hydroxylated monoclinic ZrO2(-111), with 4.5 bridging OH per nm², surface Zr atom (bonded to 6 O, and to I of the adsorbate; 1.5 Å below the adsorbate-free surface's top heavy atom; one of 2 alike) beside intact adsorbed HfI4, coverage 0.75 per nm² by PBEsol ΔSCF on r2SCAN+rVV10 geometries (remark: its lab check passed, but had no case like this; its calibration, in a metal, may not carry over; a bond of the surface opens; less sure for a transition metal in a compound) → core-level Zr 3d5/2 binding energy (from the vacuum level of the adsorbate-free surface, calibrated to one measured line) 185.85 eV
In-Ga-Zn oxide (amorphous, 2:1:3 metal atomic ratio), In atom (bonded to 5 O; 3.74 Å from the defect) at interstitial H (charge +1; as a hydroxyl; nearest metals Zn at 2.2 Å, Zn at 2.4 Å, Zn at 2.4 Å, Zn at 2.5 Å and Zn at 3.2 Å) by DFT-r2SCAN (remark: not checked against measurements; a learned potential made the glass; includes a lasting rearrangement of the glass; without the cell's charged background, about 0.2 eV higher per unit of positive charge; with the core hole its sign may differ) → initial-state In 1s binding-energy shift (relative to its element's mean in the defect-free film) -0.13 eV, initial-state In 1s binding-energy shift (relative to the same atom without the defect) 0.00 eV